First-principles data

HSE06 run on Ag2InSe2S [Cc], (010) surface, 6.2 Å film (remark: doubtful: it includes the strain energy of another functional's geometry) finished: surface energy γ = 0.39 J/m2
r2SCAN run on CoNi5 [P4/mmm], (110) surface, 6.9 Å film (remark: doubtful: it includes the strain energy of another functional's geometry) finished: surface energy γ = 2.55 J/m2
PET-OMat-S (machine-learned potential) run on Pt3Pd2Zn4 [P-3m1], (0001) surface, 8.0 Å film finished: surface energy γ = 1.32 J/m2
vdW-DF-cx run on (100) tetragonal BaMgAg surface [P4/nmm], 11.7 Å film (remark: doubtful: it includes the strain energy of another functional's geometry) finished: surface energy γ = 0.65 J/m2
PET-OMAD-S (machine-learned potential) run on (11-20) trigonal CsCdBiBr6 surface [P312], 3.6 Å film finished: surface energy γ = 0.13 J/m2
vdW-DF3-opt2 run on cubic Pd2Si (dipalladium silicide) [Fm-3m], (311) slab, 11.9 Å film (remark: doubtful: it includes the strain energy of another functional's geometry) finished: surface energy γ = 1.69 J/m2
PBEsol run on (100) orthorhombic V5Sn surface [Cmmm], 8.7 Å film finished: surface energy γ = 2.33 J/m2
MACE-MPA-0 (machine-learned potential) run on (110) orthorhombic MoPd2 surface [Cmcm], 8.3 Å film finished: surface energy γ = 2.15 J/m2